Simulation summary

compound & case & method & remark & net spin moment (charge state 0) [μB] & length of the O atom's shortest bond, to H (charge state 0) [Å] & intrinsic atomic orbital (IAO) charge of the O atom (charge state 0) [e] \\
\hline
a regular C-C bond with added O near the interface of SiO2 on the polar faces of 4H-SiC (model 4) & 1.1 Å into the 4H-SiC from interface 1, the Si face, (0001), of 4H-SiC against SiO2 & HSE06 hybrid DFT & one site in one model; the defect moves or rebonds away from this site & 0.00 & 0.963 & -0.55 \\